DFT results

When Ag4CaCl6 (space group Cm) is calculated with r2SCAN, the r2SCAN gap without the coupling is 2.24 eV.
We ran r2SCAN on C4H18B10N2 (space group C2/c) and found that its r2SCAN gap without the coupling is 3.21 eV.
We ran r2SCAN on Ti3Y4GeO14 (space group R-3m) and found that its r2SCAN gap without the coupling is 3.24 eV.
When C6H3N2SBr (space group P-1) is calculated with r2SCAN, the r2SCAN gap without the coupling is 2.56 eV.
We ran r2SCAN on Sc4C3 (space group I-43d) and found that its r2SCAN gap without the coupling is 0.58 eV.
We ran r2SCAN on Sn2PtFeNb2 (space group I-42d) and found that its r2SCAN gap without the coupling is 0.70 eV.
We ran r2SCAN on TlYMo2O8 (space group P-3m1) and found that its r2SCAN gap without the coupling is 4.22 eV.
When C22H26N4O4 (space group P-1) is calculated with r2SCAN, the r2SCAN gap without the coupling is 4.39 eV.
We ran r2SCAN on C22H24O4S2 (space group P-1) and found that its r2SCAN gap without the coupling is 2.43 eV.
We ran r2SCAN on C3H18N3Na3O9S3 (space group R-3) and found that its r2SCAN gap without the coupling is 3.32 eV.
We ran r2SCAN on HgCa2Cl6 (space group C2/m) and found that its r2SCAN gap without the coupling is 2.95 eV.
When Cs4In2S5 (space group P-1) is calculated with r2SCAN, the r2SCAN gap without the coupling is 2.73 eV.
When In2(C2O4)3·6H2O (space group P21/c) is calculated with r2SCAN, the r2SCAN gap without the coupling is 4.16 eV.
When C18H10F2N2O4 (space group P-1) is calculated with r2SCAN, the r2SCAN gap without the coupling is 1.31 eV.
When C4H4AgN3O2 (space group Pca2_1) is calculated with r2SCAN, the r2SCAN gap without the coupling is 3.89 eV.
When RuNiZr2Sb2 (space group I-42d) is calculated with r2SCAN, the r2SCAN gap without the coupling is 0.63 eV.
When Mo2Hg2O7 (space group P-1) is calculated with r2SCAN, the r2SCAN gap without the coupling is 2.42 eV.
We ran r2SCAN on SrNaCsCl4 (space group P2_1/m) and found that its r2SCAN gap without the coupling is 5.52 eV.
We ran r2SCAN on CdH4P2O4 (space group C2/c) and found that its r2SCAN gap without the coupling is 5.26 eV.
When RbBa2TaO5 (space group Immm) is calculated with r2SCAN, the r2SCAN gap without the coupling is 3.76 eV.
When lead fluorapatite (Pb5P3O12F) is calculated with r2SCAN, the r2SCAN gap without the coupling is 4.25 eV.
We ran r2SCAN on InLaS3 (space group P2_1/m) and found that its r2SCAN gap without the coupling is 1.53 eV.
We ran r2SCAN on Al7Tl3S12 (space group P2_1) and found that its r2SCAN gap without the coupling is 3.08 eV.
We ran r2SCAN on RbSeBr3 (space group P1) and found that its r2SCAN gap without the coupling is 1.98 eV.
We ran r2SCAN on Ba2SeS (space group I41/amd) and found that its r2SCAN gap without the coupling is 2.43 eV.
When Sr4AsPBr2 (space group P2/m) is calculated with r2SCAN, the r2SCAN gap without the coupling is 1.70 eV.
When ordered Mg0.5Hg0.5S (space group Pmc2_1) is calculated with r2SCAN, the r2SCAN gap without the coupling is 1.63 eV.
We ran r2SCAN on NaCl-type LiBr and found that its r2SCAN gap without the coupling is 5.87 eV. As measured, it has a band gap of 7.6 eV (rock salt, mostly low-temperature values).
When CsICl6 (space group C2/c) is calculated with r2SCAN, the r2SCAN gap without the coupling is 2.51 eV.
We ran r2SCAN on InCu2LaO4 (space group P-3m1) and found that its r2SCAN gap without the coupling is 0.69 eV.
We ran r2SCAN on AcFrS2 (space group R-3m) and found that its r2SCAN gap without the coupling is 2.97 eV.
We ran r2SCAN on CsMgCoH6 (space group P312) and found that its r2SCAN gap without the coupling is 2.59 eV.